{"compound": "Ni3Mo2O8(TeO3)", "space_group": "C2/m", "method": "r2SCAN+U and HSE06", "highest infrared-active longitudinal optical mode frequency [1/cm]": 984}
{"compound": "AlNbO₄", "space_group": "P2/c", "method": "r2SCAN meta-GGA", "highest infrared-active longitudinal optical mode frequency [1/cm]": 875}